LAK on r²SCAN geometries run on amorphous multicomponent oxide with In, Ga and Zn cations in a mole ratio of 3:1:1, In atom (bonded to 5 O; to 6 O without the defect; 3.01 Å from the defect) at an O vacancy with one H 3.9 Å away (charge +1; as H on metal; the missing O was bonded to 1 In and 3 Zn; the metals nearest to the vacant site are Zn at 2.0 Å, Zn at 2.1 Å, Zn at 2.4 Å, In at 2.5 Å and In at 3.0 Å) (remark: such values missed their lab check, which had only other elements; a learned potential made the glass; the sign means little, as η is near 1) finished: quadrupole coupling C_Q of ¹¹⁵In = -232 MHz
CCSD(T) with measured sublimation enthalpies run on the reaction Ir(EtCp)(chd)(g) + 7 NH3(g) → Ir(s) + C6H6(g) + 7 HCN(g) + 25/2 H2(g), chd: 1,3-cyclohexadiene finished: reaction enthalpy at 298 K = 11.92 eV
rev-vdW-DF2//r²SCAN+rVV10 run on NH2/NH-terminated β-Si3N4(0001) (6.0 and 6.0 nm⁻², respectively), reaction N-H* + N-AlMe(OiPr)* → (N)2Al(OiPr)* + CH4 (later ligand exchange; following N-H* + AlMe2(OiPr) → N-AlMe(OiPr)* + CH4; the grafted Al is bonded to one N and two NH2 of the surface), 1.50 nm² cell (remark: r2SCAN+rVV10 missed its lab check on barriers; a higher saddle may lie on the way; other bonds change too) finished: activation barrier = 0.99 eV, reverse barrier (from the adsorbed products) = 1.25 eV
RPBE on r²SCAN geometries run on bare Al(100) surface, one impact of a neutral 25 eV Ar atom, incident along the normal, aimed at a point 0.1 Å from the highest Al atom, on a line that passes 0.10 Å from Al at the top and 1.90 Å from Al 2.1 Å below the top, slab at 0 K (remark: not checked against measurements; one trajectory, not a mean) finished: lasting energy change (of the relaxed slab and whatever left it, at rest, over the untouched slab and the free projectile) = 1.20 eV
optB88-vdW run on WCl5 adsorbed on the clean C54 TiSi2(001) surface, coverage 0.64 per nm², reacted: split into WCl4 (on Si and Ti) and Cl (on Ti), 1 W-Cl bond opened (remark: not checked against measurements; the thin slab distorts; the surface is metastable, as it has a lower form; other products may be lower) finished: reactive adsorption energy from the gas (negative if exothermic) = -7.13 eV
rev-vdW-DF2 run on reaction HfCp2Cl* → HfCp2* + Cl* on Si-terminated HfSi(210) (axes b < c < a) finished: Hf-Cl distance in the transition state (breaking bond) = 3.58 Å, magnitude of the transition state's imaginary frequency (rigid slab) = 60 cm-1, net Bader charge on the adsorbate in the transition state = -0.21 e, zero-point correction to the forward barrier = 0.02 eV
optB88-vdW//rev-vdW-DF2 run on the reaction CHCHCHCHC* → CHCHCHC* + CH* on Al/Cu-terminated η2-CuAl(001) (axes b < c < a) (remark: the same calculation in rev-vdW-DF2 missed its lab check) finished: activation barrier from the adsorbed reactant = 1.42 eV
PBEsol + non-self-consistent spin-orbit coupling on rescaled r²SCAN geometries run on HfSi2 (space group Cmcm), free-standing 0.55 nm thick (001) film, 3 atomic layers, 300 K, current along [1-10] (remark: not checked against measurements) finished: ballistic conductance per width = 3.96 G₀/nm, ballistic conductance per cross-sectional area = 0.566 ×10¹⁵ S/m², ratio to the bulk's ballistic conductance per area = 2.23, ratio to the bulk's conductivity (at the same constant relaxation time) = 2.78
r²SCAN+rVV10 run on CH4 adsorbed on fluorinated α-Al2O3(0001) with 5.1 terminal F and 5.1 bridging F per nm², coverage 0.73 per nm², intact finished: net Bader charge on the adsorbate = 0.01 e, vacuum level shift on adsorption = -0.15 eV
rev-vdW-DF2 run on breakdown of surface-bound CH3NC(CH3)NCH2 to adsorbed CH3NC(CH3)N and CH2 fragments on (010)-oriented ScSi (Sc/Si surface termination, unit cell edges c < a < b) (remark: not checked against measurements) finished: reaction energy (each species adsorbed separately) = -0.04 eV
r²SCAN with HSE06 band edges + a polaron self-interaction correction run on ordered Hf0.5Zr0.5O2 (space group Cmmm, orthorhombic), Sr_{Zr} defect finished: zero phonon line (electron capture at charge -1) = 4.48 eV, relaxation energy (electron capture at charge -1) = 1.32 eV, mean phonon energy (electron capture at charge -1) = 51 meV, lower bound on the Huang Rhys factor (electron capture at charge -1) = 26.1, classical barrier to nonradiative capture (electron capture at charge -1) = 1.90 eV, emission width at 300 K (electron capture at charge -1) = 0.70 eV
DFT-HSE06 run on O_i near the a-Al2O3/a-InGa3Zn2O8 interface, 2.4 Å into the amorphous Al2O3 from interface 1, bonded to 3 Al + 1 O at charge 0, bonded to 4 Al at charge -2 (remark: one site in one model; a metastable level; this method missed its lab check) finished: transition level above valence band of amorphous InGa3Zn2O8 (0/-1) = 2.64 eV, transition level below conduction band of amorphous InGa3Zn2O8 (0/-1) = 0.22 eV, transition level above valence band of amorphous Al2O3 (0/-1) = 2.33 eV, transition level below conduction band of amorphous Al2O3 (0/-1) = 3.10 eV, transition level above valence band of amorphous InGa3Zn2O8 (-1/-2) = 2.07 eV, transition level below conduction band of amorphous InGa3Zn2O8 (-1/-2) = 0.79 eV
transition-state theory on r²SCAN+rVV10 run on CaMgSi2O6 (amorphous), reaction Si-O + HF → Si-F + H-O of one molecule with one Si-O bond, at one 1.65 Å bond picked as typical, with the attacked Si bonded to 4 O, and the leaving O to 2 Si at an angle of 121° to the bond (remark: not checked against measurements; a learned potential made the glass; other bonds change too; may be several orders of magnitude too high; the search is unsure in glasses with a metal; includes the molecule's move from another atom, where it may react more easily; rough, as the saddle's unstable mode wasn't resolved; no tunnelling or back reaction) finished: log10 of the rate constant in s⁻¹ (once the molecule is beside the bond, 25 °C) = -18.5
r²SCAN+rVV10 run on amorphous SiO2 surface with 1.4 free OH/nm², etch step (*O)2SiF2 + HF(g) + NH3(g) → (*O)SiF3 + *OH + NH3(g) (HF breaking the Si-O back bond, with NH3 as the proton's relay; once the site has reacted with 1 HF), at the Si that starts bonded to F at 1.58, F at 1.58, O at 1.59 and O at 1.60 Å, whose 1.60 Å bond breaks, 1.45 nm² cell (remark: not checked against measurements; one patch of a glass that a learned potential made; one site of one small amorphous model; the surface is metastable, as it has a lower form) finished: reaction energy (from the separated reactants to the separated products) = -0.42 eV, reaction energy (from the separated reactants to the separated products, at the best site found) = -0.57 eV, reaction energy (from the separated reactants to the adsorbed products, before desorption) = -1.12 eV
DFT-r2SCAN run on amorphous multicomponent oxide with In, Ga and Zn cations in a mole ratio of 2:3:1, O vacancy with one H 2.3 Å away (charge 0; as H on metal; the missing O was bonded to 2 In and 1 Ga; the metals nearest to the vacant site are Ga at 1.6 Å, In at 1.9 Å, In at 3.3 Å, In at 3.4 Å and Ga at 3.6 Å) (remark: not checked against measurements; a learned potential made the glass; this form is never the stable one in HSE06) finished: standard deviation of the whole ESR pattern from In, Ga and H hyperfine splittings = 200.6 mT, standard deviation of the whole ESR pattern from In, Ga and H hyperfine splittings (without the nucleus that adds most) = 38.4 mT, participation ratio of the spin (as a share of a cell of about 170 atoms) = 0.046
RPBE on rescaled r²SCAN geometries run on one additional F atom incorporated in an amorphous Ta4N matrix, in one cell, at the highest saddle of the easiest endless path, with nearby atoms Ta 2.15, Ta 2.17, Ta 2.23, Ta 2.30 Å away, without zero-point energy (remark: not checked against measurements; a most stable site has a host atom moved to another place, and a lower one may have been missed; for H in metallic glasses such barriers are mostly above the measured ones; a learned potential made the glass) finished: activation energy of diffusion = 1.71 eV
ωB97M-V/SMD//B3LYP-D4 with 12 explicit outer waters run on Ti(H3SiO4)2(OH)3(H2O)⁻ (aq), octahedral, singlet, ligand bound by 2 O, protonated at O ×6; ligand, in any protonation state: silicate finished: total intrinsic atomic orbital charge on the outer waters = 0.00 e
r²SCAN on HSE06 geometries run on β-Ga2O3 (space group C2/m, monoclinic), Mg_{Ga}-In_{Ga} associate, charge +1, spin 1, on the Ga site with 6 O at a mean 2.00 Å and the Ga site with 6 O at a mean 2.00 Å, about C1 symmetry, nucleus: In with 6 O at 2.07 to 2.20 Å, part of the defect, 3.66 Å from the atom with the most spin (remark: the isotropic part lacks core polarization) finished: isotropic ¹¹⁵In hyperfine coupling a = -7.38 MHz, axial ¹¹⁵In hyperfine coupling b (A∥ = a + 2b) = 0.36 MHz
DFT-r2SCAN run on Hf_i in a-SiN:H ([H] = 20 at.%), charge +1, mean over cells' lowest sites (remark: the glass is a bond-switching model; charge or spin leaves the guest in some cells) finished: Bader charge of Hf = 2.16 e, net spin moment = 1 μB
DFT (LDA) run on wurtzite AlN containing 8.33 at.% iron relative to total cations, stress-free, one quasi-random Al44Fe4N48 cell, uniform polarization reversal through the layered hexagonal structure (remark: not checked against measurements; an electronic state is unsure) finished: switching barrier = 162.1 meV per formula unit, energy of the reversed state relative to the start, with the dopants left in place = 0.0 meV per formula unit
DD-PBE0 on HSE06 geometries run on cubic Y2O3, V_{O}-Ge_{Y} associate, charge -2, spin 1/2, on the Y site with 6 O at a mean 2.28 Å, about C1 symmetry, nucleus: Ge with 1 O at 1.93 Å and 1 Y at 2.94 Å, part of the defect and with the most spin (remark: the isotropic part lacks core polarization) finished: isotropic ⁷³Ge hyperfine coupling a = -90.2 MHz, axial ⁷³Ge hyperfine coupling b (A∥ = a + 2b) = -29.9 MHz
DFT-r2SCAN run on amorphous multicomponent oxide with In, Ga and Zn cations in a mole ratio of 1:3:2, In atom (with a share of the trapped electrons; neighbours O at 2.10, 2.21, 2.23 and 2.56 Å; nearest metal Zn at 2.57 Å; 2.73 Å from the defect) at interstitial H (charge -1; as a hydroxyl; nearest metals Zn at 2.4 Å, Zn at 2.4 Å, Zn at 2.4 Å, Ga at 2.6 Å and In at 2.7 Å) (remark: a learned potential made the glass; metals trap two of the electrons, and in HSE06 such forms are almost never as stable as charge +1; includes a lasting rearrangement of the glass) finished: gain of s electrons in the atom's sphere (relative to the same atom without the defect) = 0.22
optB88-vdW//rev-vdW-DF2 run on surface step CHCCHO* + O* → CHCCO* + OH* on the (100) face of rhodium (remark: the same calculation in rev-vdW-DF2 missed its lab check) finished: activation barrier from the separately adsorbed reactants = 1.18 eV
PBEsol on r²SCAN+rVV10 geometries run on PbTiO3(001) thin-film capacitor (polar tetragonal P4mm phase) with Ru-terminated RuAl(001) electrodes at zero bias (short circuit), 16 cation planes thick, ending in TiO2 below and PbO above, CsCl-type RuAl strained to fit the film, abrupt single-domain model, polarized toward the top interface (remark: not checked against measurements; the electrode is strained by up to 8.0%) finished: out-of-plane electric field in the film (negative if it opposes the polarization) = -0.6 MV/cm
LAK on r²SCAN geometries run on amorphous multicomponent oxide with In, Ga and Zn cations in a mole ratio of 1:2:1, O atom (bonded to 3 In and 1 Ga; 2.59 Å from the defect) at an O vacancy with one H 3.9 Å away (charge -1; as H on metal; the missing O was bonded to 1 In, 2 Ga and 1 Zn; the metals nearest to the vacant site are Ga at 1.8 Å, In at 2.0 Å, In at 2.2 Å, Zn at 2.5 Å and In at 3.2 Å) (remark: such values missed their lab check; a learned potential made the glass; the structure isn't a minimum in HSE06; metals trap two of the electrons, and in HSE06 such forms are almost never as stable as charge +1) finished: quadrupole coupling C_Q of ¹⁷O = 1.64 MHz
DFT-r2SCAN run on amorphous ternary oxide containing gallium and zinc in a mole ratio of 1 to 2, O atom (of a hydroxyl; neighbours Ga at 1.88 Å (which has 4 O), Zn at 1.96 Å (4 O); H at 0.993 Å; 0.99 Å from the defect) at interstitial H (charge +1; as a hydroxyl; nearest metals Zn at 2.4 Å, Ga at 2.4 Å, Zn at 2.5 Å, Zn at 2.7 Å and Ga at 2.9 Å) (remark: such values missed their lab check; a learned potential made the glass) finished: quadrupole coupling C_Q of ¹⁷O = 5.96 MHz, field-gradient asymmetry η = 0.66
HSE06 on r²SCAN geometries run on amorphous ternary oxide containing gallium and zinc in a mole ratio of 2 to 1, O atom (bonded to 2 Ga and 2 Zn; 3.72 Å from the defect) at an O vacancy with one H 3.5 Å away (charge -1; as H on metal; the missing O was bonded to 2 Ga and 1 Zn; the metals nearest to the vacant site are Ga at 1.3 Å, Ga at 1.8 Å, Zn at 2.1 Å, Ga at 3.2 Å and Ga at 3.5 Å) (remark: such values missed their lab check; a learned potential made the glass; metals trap two of the electrons) finished: quadrupole coupling C_Q of ¹⁷O = 5.63 MHz
LAK with a full core hole on r²SCAN geometries run on amorphous Ga-Zn oxide (Ga:Zn = 5:1), O atom (neighbours Ga at 1.87 Å (which has 4 O), Ga at 1.88 Å (5 O), Ga at 1.89 Å (4 O); 2.45 Å from the defect) at an O vacancy (charge 0; the missing O was bonded to 2 Ga and 1 Zn; nearest metals Ga at 1.3 Å, Zn at 1.8 Å, Ga at 2.4 Å, Ga at 2.9 Å and Zn at 3.5 Å) (remark: such values missed their lab check; a learned potential made the glass) finished: shift of the onset of the O K-edge absorption (relative to the same atom without the defect) = -0.38 eV, shift of the centroid of the O K-edge absorption (relative to the same atom without the defect) = -0.19 eV
r²SCAN with a full core hole run on amorphous In-Ga oxide (In:Ga = 1:5), O atom (neighbours Ga at 1.87 Å (which has 4 O), Ga at 1.90 Å (4 O), Ga at 2.03 Å (4 O); 2.38 Å from the defect) at an O vacancy (charge 0; the missing O was bonded to 1 In and 2 Ga; nearest metals Ga at 1.4 Å, In at 1.7 Å, Ga at 2.6 Å, Ga at 3.5 Å and Ga at 3.5 Å), 1 eV broadening, energy scale calibrated to ZnO's measured peak (remark: such values missed their lab check; a learned potential made the glass; includes a lasting rearrangement of the glass) finished: onset of the O K-edge absorption (where the cross-section reaches 0.25 Mb) = 531.68 eV, centroid of the O K-edge absorption (over 528 to 548 eV) = 538.45 eV, peak energy of the O K-edge absorption (1st of 4 peaks) = 533.7 eV, peak energy of the O K-edge absorption (2nd of 4 peaks) = 535.8 eV, peak energy of the O K-edge absorption (3rd of 4 peaks) = 537.9 eV, peak energy of the O K-edge absorption (4th of 4 peaks) = 544.6 eV
PBE0-D3(BJ)//ωB97X-D3(BJ) run on gas-phase ligand exchange TiH2CpCl + SiH4 → TiH3Cp + SiH3Cl (remark: not checked against measurements) finished: reaction enthalpy at 298 K = 132.6 kJ/mol
DFT-HSE06 run on missing O atom with 2 H atoms added, near the boundary of monoclinic HfO2(001) on amorphous SiO2, 2.5 Å into the monoclinic HfO2 from interface 1 (remark: one site in one model; not checked against measurements) finished: binding energy (positive if bound) relative to 2 free H atoms (Fermi level at the CBM of monoclinic HfO2) = 5.68 eV
PBEsol on HSE06 geometries run on bixbyite In2O3, N_{O}-Mo_{In} associate, charge +1, spin 1/2, on the In site with 6 O at a mean 2.19 Å, about C1 symmetry, nucleus: In with 6 O at 2.12 to 2.24 Å, 3.95 Å from the atom with the most spin (remark: not a gapped ground state in this method) finished: quadrupole coupling eQVzz/h of ¹¹⁵In = -121 MHz, net spin on the atom (in its Voronoi cell) = 0.005 electrons